Simulation summary

Sc₆Al₂CO (space group Fm3̄m, no. 225) by HSE -> bulk modulus B_0 108 GPa
LaAu₂Ag₂ (space group I4/mmm, no. 139) by GGA-PBEsol -> bulk modulus B_0 100 GPa
Mg₂CuGaS₄ (space group I4̄2m, no. 121) by r²SCAN -> bulk modulus B_0 71 GPa
SrPb2SnTe4 (space group P4/mmm) by HSE -> bulk modulus B_0 40 GPa
MgZn₃Ge₄As₈ (space group P1, no. 1) by PET-OMat-S (machine-learned potential) -> bulk modulus B_0 56 GPa
Mg3HfTi2Zr3Pd3 (space group Cmm2) by PET-OMat-S (machine-learned potential) -> bulk modulus B_0 77 GPa
TaRu₅ (space group Cmmm, no. 65) by GGA-PBEsol -> bulk modulus B_0 311 GPa
SrNiMn₂ (space group R3m, no. 160) by PET-OMat-S (machine-learned potential) (remark: not the ground state) -> bulk modulus B_0 38 GPa